Simulation summary

crystal; symmetry; system; functional; result
CrFeMnS4; Imma; transition: Curie; r²SCAN fit to orders, mean field; mean-field Curie temperature by the fit to orders 1281 K
Ba2MnO6U; Fm-3m; -; r²SCAN+U fit to orders, mean field; mean-field Curie temperature by the fit to orders 56 K
MnO2; P2/m; transition: Curie; r²SCAN+U fit to orders, mean field; mean-field Curie temperature by the fit to orders 144 K
PbMn19O20; I-4; transition: Curie; r²SCAN+U fit to orders; "mean-field Curie temperature by the fit to orders 408 K; Curie-Weiss temperature by the fit to orders -1053 K"
Cr2MnSe4; Fd-3m; transition: Curie; r²SCAN fit to orders; "mean-field Curie temperature by the fit to orders 302 K; Curie-Weiss temperature by the fit to orders 221 K; magnon bandwidth by the fit to orders 84 meV"
Ca2Mn3O8; C2/m; transition: Curie; r²SCAN+U fit to orders, mean field; mean-field Curie temperature by the fit to orders 32 K
Fe8Si3O16; P1; transition: Curie; r²SCAN+U fit to orders; "mean-field Curie temperature by the fit to orders 724 K; Curie-Weiss temperature by the fit to orders -259 K; magnon bandwidth by the fit to orders 143 meV; spin-wave stiffness by the fit to orders 104 meV Å²"
Ac2CoMnO6; C2/m; -; r²SCAN+U fit to orders, mean field; mean-field Curie temperature by the fit to orders 481 K